Simulation summary

DFT (r2SCAN) predicts that TiSe₂O₆ (No. 14) has a density of 3.94 g/cm³, a formation energy ΔEcp relative to the most competing phases of -55 meV per atom and an atomization energy per atom of 4.61 eV per atom.
hybrid DFT (HSE06) gives CuAu-ordered copper aluminum diselenide a net magnetization of 0.0 μB/atom.
r²SCAN+U+rVV10 gives CrRbI₃ (No. 2) a density of 4.28 g/cm³ and a formation energy ΔEcp relative to the most competing phases of 28 meV per atom.
r²SCAN+rVV10 predicts that AlCuP₂Se₆ (No. 159) has a density of 4.51 g/cm³, a formation energy ΔEcp relative to the most competing phases of -18 meV per atom and an atomization energy per atom of 3.48 eV per atom.
r²SCAN+rVV10 gives TlGa4AsP4 (P1) a net magnetization of 0.0 μB/atom.
DFT (PBE) predicts that AgI₃ (No. 166) has a formation energy per atom of -0.1 eV per atom.
r²SCAN+rVV10 gives B₃₂O₂₇S₁₄ (No. 1) a volume per atom of 11 A^3/atom.
DFT (r2SCAN) predicts that GdGaF6 (R-3) has a theoretical band gap of 6.3 eV.
DFT (r2SCAN) gives cobalt dioxide (No. 60) a formation energy per atom of -1.1 eV per atom.
DFT (PBE) predicts that Ta₂TiNiO₈ (No. 35) has a volume per atom of 11 A^3/atom.
hybrid DFT (HSE06) predicts that K2Zn3SiAs4 (C222) has a net magnetization of 0.0 μB/atom.
r²SCAN+D4 gives La(OH)₃·H₂O (No. 6) a net magnetization of 0.0 μB/atom.
DFT (r2SCAN) gives CoBaN (No. 194) a volume per atom of 24 A^3/atom.
DFT (PBE) predicts that beta-tellurium trioxide has a density of 5.98 g/cm³, a formation energy ΔEcp relative to the most competing phases of 25 meV per atom and an atomization energy per atom of 3.70 eV per atom. Experiment gives TeO3 (R-3c) a density of 5.08 g/cm³ (288 to 298 K).
r²SCAN+rVV10 gives SbH2AsO6 (P1) a volume per atom of 10 A^3/atom.
DFT (r2SCAN) gives ZnBa₂As₂ (No. 72) (temperature: 300, doping: 20) a p-type Fermi surface complexity factor Nv*K* at 10²⁰ cm⁻³ and 300 K of 13.0, a power factor S²σ at optimal hole doping at 300 K for a relaxation time of 10 fs of 38.3 μW/(cm K²), a maximum p-type power factor along the best axis at 300 K (τ = 10 fs) of 77.2 μW/(cm K²) and a best-to-worst-axis S²σ ratio at 300 K, at the hole concentration that maximizes the best-axis S²σ of 8.1.
r²SCAN+rVV10 gives AlCrO₄H₂ (No. 156) a net magnetization of 0.0 μB/atom.
r²SCAN+rVV10 gives Cs2HgCl4 (C2221) a theoretical Eg^dir of 3.40 eV.
DD-RSH-CAM with spin-orbit coupling gives TiAl₃ZnN₅ (No. 160) a theoretical band gap of 2.9 eV.
optB86b-vdW gives Cs2PdBr6 (I4/mmm) a density of 4.84 g/cm³ and a formation energy ΔEcp relative to the most competing phases of 56 meV per atom.
DFT (r2SCAN) gives BeB₂O₄ (No. 6) a bulk modulus K of 175 GPa.
DFT (r2SCAN) predicts that the (111) surface of La3Zn (Pm-3m) has a surface energy γ of 0.8 J m⁻².
hybrid DFT (HSE06) predicts that NbI₂Br₂ (No. 8) has a theoretical Eg^dir of 1.09 eV.
PBE linear response, Monte Carlo predicts that Ni₃Mn (No. 194) (transition: Curie) has a linear-response Curie temperature TC of 447 K. When Ni3Mn (Pm-3m) is measured, the Curie temperature is 470 °C, or 743 K (ordered structure).
GW (G0W0 from r²SCAN) gives cesium potassium antimonide (No. 225) (start: r²SCAN) a theoretical band gap of 2.2 eV. In the lab, it shows a band gap of 1.0 eV (cubic, AlCu2Mn type, p-type).
PBEsol against the same mixture gives NbHf₂InO₈ (No. 1) (compare: mixture) an energy above the competing phase assemblage at the GGA-PBEsol level of 30 meV per atom.
r²SCAN+rVV10 predicts that ordered Rb₀.₈Li₀.₂Cl (No. 83) has a formation energy per atom of -2.2 eV per atom.
r²SCAN+rVV10 predicts that GeOF2 (Cmc21) has a volume per atom of 11 A^3/atom.
DFT (r2SCAN) predicts that Fe₂CaB₆ (No. 71) has a volume per atom of 9 A^3/atom.
r²SCAN+rVV10 predicts that EuCaCs₂Cl₆ (No. 225) has a formation energy per atom of -2.7 eV per atom.
r²SCAN+U gives Co₇O₈ (No. 119) a net magnetization of 0.0 μB/atom.
HSEsol gives Li₅Te₂I (No. 160) a theoretical band gap of 3.4 eV.